Computed values

| Compound | Space group | System | experiment | Functional | Remark | Result |
|---|---|---|---|---|---|---|
| tetragonal Ga2NP | No. 115 | neutral N-site vacancy, 32-atom cell, from the pure elements | - | HSE06 hybrid DFT | doubtful: it includes the strain energy of another functional's geometry | defect formation energy 3.03 eV |
| monoclinic Sn2ZrHfS8 | No. 12 | neutral S-site vacancy (next to 2 Sn and 1 Zr), 24-atom cell | - | revTPSS | - | computed gap between filled and empty levels 0.000 eV |
| monoclinic SnGe2Si4 | No. 5 | substitutional B impurity at the Si site (site 2 of 8), 1 in 16 | - | r2SCAN meta-GGA | - | lattice constant a 5.588 Å; lattice constant b 39.72 Å; lattice constant c 3.951 Å; mean distance from the doped site to its 4 nearest neighbours 2.136 Å; change in volume per atom -2.965 % |
| B2 InY | - | neutral In-site vacancy, 32-atom cell | - | r²SCAN+SOC | - | density of states within about 0.4 eV of the Fermi level 0.560 states/eV per atom |
| rhombohedral Zn2KBO3Br2 | No. 155 | substitutional S impurity at the O site, 1 in 12 | - | r²SCAN+D3(BJ) | doubtful: it includes the strain energy of another functional's geometry | substitution energy 2.82 eV |
| TiSnPt2Se8 | P3m1 | neutral Sn-on-Pt antisite (site 1 of 2), 36-atom cell, from the pure elements | - | optB88-vdW | doubtful: it includes the strain energy of another functional's geometry | defect formation energy 0.20 eV |
| rhombohedral Cu3Au2 | No. 166 | (0001)-oriented surface, 14.3 Å film | Cu0.6Au0.4 (alloy): mean surface energy 0.93 J/m² (1123 K) | r2SCAN meta-GGA | - | surface energy 1.31 J/m2 |
| orthorhombic ZnCdMgTe3 | No. 44 | (010)-oriented surface, 8.9 Å film | - | DFT (PBEsol) | - | surface energy 0.30 J/m2 |
| monoclinic Bi3AsSe3 | No. 11 | - | - | r2SCAN meta-GGA | - | computed band gap 0.74 eV |
| Pd5Au | C2/m | neutral C interstitial, 36-atom cell | - | SG4 | - | density of states within about 0.4 eV of the Fermi level 1.406 states/eV per atom |
| TaSn2PtSe8 | Pm | - | - | rVV10 | without LO-TO splitting | top optical phonon 214 cm-1 |
| rhombohedral CoIrSr2 | No. 160 | - | - | TM | - | computed band gap 0.00 eV |
| hexagonal ZnCaGe | No. 194 | - | - | BEEF-vdW | doubtful: it includes the strain energy of another functional's geometry | energy of formation -0.51 eV/atom |
| orthorhombic YSO | No. 64 | (110)-oriented surface, 10.2 Å film | - | SCAN+rVV10 | doubtful: it includes the strain energy of another functional's geometry | surface energy 1.35 J/m2 |
| monoclinic RuZrSi | No. 9 | neutral Zr-site vacancy (9-fold site), 36-atom cell, from the pure elements | - | HSE06 hybrid DFT | doubtful: it includes the strain energy of another functional's geometry | defect formation energy 4.57 eV |
| monoclinic FeVSc2O6 | No. 14 | - | - | WC | - | computed band gap 0.00 eV |
| hexagonal BiSnRb | No. 186 | substitutional Ga impurity at the Sn site, 1 in 8 | - | r²SCAN+rVV10 | doubtful: the moment doesn't fit the electron count, so bands are partly filled on this k-mesh | net spin moment of the cell 0.778 μB; largest spin moment on one atom 0.145 μB |
| tetragonal RuY2F2 | No. 139 | - | - | PET-MAD-S 1.6 (machine-learned potential) | - | shear modulus (Hill average) 49.00 GPa; Young's modulus (Hill average) 128.9 GPa; elastic constant C11 208.9 GPa; elastic constant C12 60.34 GPa; elastic constant C13 69.31 GPa; elastic constant C33 235.9 GPa |
| tetragonal InPd2Th2 | No. 127 | (100)-oriented surface, 7.8 Å film | - | HSE03 | doubtful: it includes the strain energy of another functional's geometry | surface energy 1.51 J/m2 |
| orthorhombic GaAl2Hf | No. 22 | - | - | BEEF-vdW | - | density of states within about 0.4 eV of the Fermi level 0.337 states/eV per atom; energy of mixing from HfGa3 and HfAl3 in the I4/mmm structure 15.66 meV/atom |
| tetragonal SnCs2Cl2I2 | No. 139 | - | - | r2SCAN meta-GGA | - | volume 43.0 Å³/atom |
| orthorhombic WSTe | No. 51 | free-standing 2D crystal, 2 layers | - | TASK | - | ionization energy 4.85 eV |
| tetragonal Ni4CaSi6 | No. 121 | (001)-oriented surface, 12.6 Å film | - | r2SCAN meta-GGA | - | density of states within about 0.2 eV of the Fermi level 0.323 states/eV per atom |
| Pb2Sn2SeTe3 | R-3m | neutral H interstitial, 32-atom cell, from the pure elements | - | DFT (PBEsol) | - | defect formation energy 1.21 eV |